First-principles data

Formula & System & Functional & Remark & BE(O 1s) relative to E$_{vac}$ of the surface prior to adsorption (single-line experimental calibration) [eV] \\
\hline
(0001)-oriented hexagonal La$_{2}$O$_{3}$ with a hydroxylated surface carrying 10.0 OH sites per nm² & surface O atom (bonded to H and 2 La, and to Al of the adsorbate; donating an H bond to O; 0.2 Å above the adsorbate-free surface's top heavy atom) beside the adsorbed product of the step O-H* + AlMe2Cl → O-AlMeCl* + CH4, surface coverage 0.83 nm⁻² & PBEsol ΔSCF on r2SCAN+rVV10 geometries & its lab check passed, but had no case like this; one of several forms of this termination; the surface is metastable, as it has a lower form; the product may have lower forms; a little less sure, as it converged slowly & 535.19 \\